Computed values

hydroxylated (0001) surface of wurtzite ZnO with 5.6 bridging OH groups per nm², Zn atom (bonded to 2 C, and to O and 2 Zn of the surface) of intact adsorbed ZnEt2, coverage 0.92 per nm² | r²SCAN ΔSCF on r²SCAN+rVV10 geometries (remark: its lab check passed, but had no case like this; the slab has an unscreened polarization field; at best metastable, as a reacted form is lower; a bond of the surface opens) | Zn 2p3/2 core-level shift from the substrate line (final-state part only) -0.48 eV